First-principles data

[DFT (r2SCAN)] RuNi in P3m1, (11-20) surface, 6.6 Å film: work function Φ = 4.54 eV
[TASK] delafossite AlAgO2 in R-3m, substitutional Ni on the Al site (NiAl), 25% Ni: net spin magnetisation per cell = 1 μB, largest single-site spin moment (m_max) = 1.012 μB
[M08-HX] Rb2TeAt6 in I4/m, neutral Te antisite on the At site (TeAt) (5-fold site), 36-atom cell: calculated energy separation between the highest filled and lowest empty states = 3.092 eV, net spin magnetisation per cell = 1 μB, largest single-site spin moment (m_max) = 0.648 μB
[DFT (r2SCAN)] ordered In0.6Ga0.4P0.8As0.2 in I-4m2, substitutional Cd on the In site (CdIn) (next to 2 As and 2 P), 1 in 9: ΔE_sub = 1.02 eV
[optPBE-vdW] Au4Ga3Sb3 in P3m1, Ag substituting for Au (site 3 of 4), 1 in 12 (remark: doubtful: it includes the strain energy of another functional's geometry): ΔE_sub = 0.54 eV
[r²SCAN+SOC] ordered YGa1.5Al1.5 in R-3m, neutral Y antisite on the Ga site (YGa), 32-atom cell, from the pure elements (remark: doubtful: it includes the strain energy of another functional's geometry): ΔE_f = -0.02 eV
[hybrid DFT (HSE06)] RhTi, thin film exposing the (001) face, about 8 Å thick: electronic DOS in a window of about ±0.2 eV centered on the Fermi energy = 0.477 states/eV per atom
[DFT-PBEsol] ordered Sn0.25Ge0.75Se0.25Te0.75 in Pm, substitutional Ag on the Sn site (AgSn), 1 in 4: calculated largest E_g near the Fermi energy = 0.219 eV, calculated energy separation between the highest filled and lowest empty states = 0.000 eV
[DFT-PBEsol] ordered Sc0.6In0.2Ga0.2N in R3m, neutral O interstitial (O_i), 40-atom cell: calculated largest E_g near the Fermi energy = 0.585 eV, calculated energy separation between the highest filled and lowest empty states = 0.585 eV
[EAM (force field)] Ta8Ti(110) surface in I4/mmm, 13.9 Å film: E_surf = 2.08 J/m^2
[hybrid DFT (HSE06)] AlInBP3(11-20) surface in P3m1, 3.7 Å film: E_surf = 0.35 J/m^2
[DFT (r2SCAN)] GaRuMnNb in F-43m: calculated band-gap energy = 0.00 eV
[DFT (r2SCAN)] Pt2CaB2C in I4/mmm, neutral Pt interstitial (Pt_i), 30-atom cell: electronic DOS in a window of about ±0.4 eV centered on the Fermi energy = 0.173 states/eV per atom
[vdW-DF2] MnPd2Ga in I4/mmm, (100) surface, 7.9 Å film (remark: doubtful): DOS spin polarization near E_F = -13.91 %
[rVV10] Sc3Co2In4 in P-6, Rh substituting for Co (6-fold site), 1 in 6: electronic DOS in a window of about ±0.4 eV centered on the Fermi energy = 0.605 states/eV per atom, DOS spin polarization near E_F = -9.93 %, net spin magnetisation per cell = 1.72 μB, largest single-site spin moment (m_max) = 0.702 μB
[DFT (LDA)] ordered Cs0.5Rb0.5BrF in Cmcm (remark: doubtful): reciprocal of the direction-averaged inverse hole effective mass = 2.024 mₑ